Simulation summary

formula & symmetry & case & theory & remark & top zone-centre optical mode [cm^-1] \\
\hline
tetragonal SrAg2GaS4 & I-42m & - & MACE-MPA-0 (machine-learned potential) & without LO-TO splitting & 309 \\
rhombohedral CdAlSbSe & R3m & - & DFT (PBEsol) & without LO-TO splitting & 338 \\
perovskite Ti3AlC & - & +2.4% biaxial strain parallel to (001), zero out-of-plane strain & DFT (PBEsol) & without LO-TO splitting & 702 \\
Mg3ZnSi2O8 & Cm & +1% uniaxial strain along [001] & HSE06 hybrid DFT & without LO-TO splitting & 878 \\